Calculated properties

- Al$_{2}$NP (R3m): BLYP (remark: without LO-TO splitting) maximum zone-center phonon frequency (no LO-TO splitting) 608 1/cm
- TlO4I (F-43m): DFT-PBE mean atomic volume 24.7 Å^3/atom
- zinc-blende AlP (F-43m): DFT-PBE one-third of the trace of the high-frequency dielectric tensor 8.080, n$_{avg}$ (long-wavelength limit, mean over directions) 2.842, refractive index difference n$_{e}$ − n$_{o}$ 0.000; vs measured: electronic permittivity 7.54, refractive index 3 (zincblende, at 500 nm)
- TiHfSr$_{2}$O$_{6}$ (Pmm2), +2.25% uniaxial strain along [100], other dimensions held: MACE-MPA-0 (machine-learned potential) strain-induced change in total energy 5.953 meV per atom, σ (uniaxial, tension positive) 6.098 GPa